With r2SCAN, we obtain for tetragonal Zr3SiO8 (space group I-42m) a magnetization M of 0.00 μB/atom.
With r2SCAN, we obtain for triclinic Lu20Pa3HfZrAl15C32 (space group P1) a ΔHf of -0.56 eV atom⁻¹.
Calculations on LiCuGa2O4 (space group Pc) with r2SCAN yield a ΔHf of -1.76 eV atom⁻¹.
With HSEsol, we obtain for AgCd26Se26At (space group F-43m) a V/N of 28.3 Å³/atom.
With r2SCAN+U, we obtain for triclinic Ba3PtV4(PO4)8 (space group P1) a computed band gap of 1.15 eV.
With r2SCAN, we obtain for KRh8Ga6Bi2 (space group P4/mmm) a calculated density of 9.47 g/cc, a cohesive energy of the solid of 4.50 eV atom⁻¹ and a DOS(EF) of 0.193 per eV per atom.
With r2SCAN, we obtain for the (201) surface of ErScNi (space group Pm) (no spin) a surface energy of 1.33 J/m2.
With G0W0@r2SCAN, we obtain for monoclinic Li2MgAl2S5 (space group P21) a computed lowest direct energy gap at the G0W0 level including spin–orbit interaction of 5.93 eV and a computed Eg,dir − Eg (G0W0+SOC) of 0.00 eV.